At the MACE-MPA-0 (machine-learned potential) level, TaMoRu2Au2 (space group Amm2) shows a volume per atom of 16 Å3/atom.
At the PET-OMAD-S (machine-learned potential) level, Pb2SnSiAs4 (space group I-4) shows a volume per atom of 27 Å3/atom.
At the rVV10 level, Ge₂As₂S₅ (space group P3̄m1, No. 164) shows a hole conductivity effective mass (directional harmonic mean) of 0.289 m₀.
At the r2SCAN level, ordered Ga₀.₂₅Al₀.₇₅N (space group Cm, No. 8) shows a G_Hill of 127.2 GPa, an E_Hill of 317.1 GPa, a Poisson's ratio from the Hill-averaged bulk and shear moduli of 0.247, a Vickers hardness HV from an empirical formula of 19.20 GPa and a polycrystalline longitudinal elastic wave velocity vl of 9.690 km/s.
According to r2SCAN, Sc₂Te₃ (space group R3̄, No. 148) has an effective mass of electrons of 0.94 m₀.
At the PBEsol level, AgAl₇ (space group Cmmm, No. 65) shows a bulk modulus of 87 GPa.
At the PET-OMat-S (machine-learned potential) level, NbRh₃ (space group Pm3̄m, No. 221) (-1.5% biaxial strain in the (110) plane) (remark: without LO-TO splitting) shows an ω_max(Γ) of 229 cm-1.
At the mTASK level, SrCaAgAs (space group F-43m) shows a computed energy gap of 0.6 eV.
At the HISS level, LuAsS₂ (space group Cm, No. 8) shows a computed energy gap of 2.2 eV.
According to PET-OMat-S (machine-learned potential), TaMoNiPt (space group Pmmm) has a ΔEf of -0.3 eV per atom.
At the r2SCAN level, TaPtNi₂ (space group I4/mmm, No. 139) shows a ΔEf of -0.5 eV per atom.
According to r2SCAN, Hf₂PdAg (space group Fm3̄m, No. 225) has a ΔEf of -0.2 eV per atom.
At the PBEsol level, AgCu₂AsTe₄ (space group I4̄2m, No. 121) (+0.8% biaxial strain in the (001) plane) shows a N(E) within ~0.2 eV of EF of 0.305 states/eV per atom, a strain energy Es of 0.593 meV/atom and a ⟨σ∥⟩ (tension positive) of 0.433 GPa.
At the LDA level, Sc₃Ti₃W₂Zn₄ (space group I4/mmm, No. 139) shows a N(E) within ~0.4 eV of EF of 1.067 states/eV per atom, a spin polarization ratio near the Fermi energy of -0.14 % and a largest on-site spin moment of 0.277 μ_B.
According to WC, BaNiCuSi (space group P63mc) has a volume per atom of 20 Å3/atom.
According to r2SCAN+D3(BJ)-ATM, BaAuCu (space group P6̄m2, No. 187) has a ΔEf of -0.4 eV per atom.